{"formula": "interstitial O near the orthorhombic HfO2(100)/amorphous SiO2 interface", "case": "site in a-SiO2 at 1.2 Å from interface no. 1, bound to 2 O in the +2 state and to 1 Hf plus 1 Si in the -2 state", "xc": "TASK", "remark": "one site in one model; a metastable level in HSE06; not converged with the cell's size; the same calculation in HSE06 missed its lab check", "ε(-1/-2) above the valence band of orthorhombic-phase HfO2 [eV]": 2.16}